DFT results

CsLi3O2 (P-3m1) by r2SCAN meta-GGA -> density 4.18 g/cm³, energy above competing phases 175 meV/atom, cohesive energy 3.44 eV/atom
B2 LiMg (Pm-3m) by r2SCAN+rVV10 -> net moment 0.0 μB/atom
KMn2O4 (C2/m) by r2SCAN+U -> density 3.71 g/cm³, energy above competing phases 14 meV/atom
500 °C-grown Si_(1−x)Ge_x:Ga (x = 35%, Ga concentration 10^20 cm⁻³) by VASP (PBEsol) (remark: an upper limit) -> log10 of the compensating charge per cm³ 12
GaAs with 40% GaSb, doped with 10^18.85 cm⁻³ Be, grown at 500 °C with anion share 0.5 by HSE (33% exact exchange) defect energies in mass action (remark: in holes, at the solubility limit) -> log10 of the doping limit per cm³ 19.36
RhPb2 (I4/mcm) by r2SCAN meta-GGA -> density 12.92 g/cm³, cohesive energy 3.80 eV/atom, states at Fermi level 0.492 per eV per atom
Ca2YPt (Pnma) by GGA-PBE -> net moment 0.0 μB/atom
F|Ge2|Br at +1.5% strain with 12.5×10¹² electrons per cm² by VASP (PBE, rigid bands) -> Stark shift of the gap 18 meV